Computed values

FrCuO2 (space group Cmcm) was studied in r2SCAN (remark: doubtful), where its electron band mass equals 1.59 mₑ. Within HLE17, Sr2TeF2 (space group I4/mmm) is found to have an electron band mass of 1.55 mₑ. Ba2Bi2O2Se3 (space group C2/m) was studied in HLE16 (remark: doubtful), where its electron band mass equals 0.51 mₑ. Within r2SCAN, PbZn4SeTe4 (space group R3m) is found to have an electron band mass of 0.73 mₑ.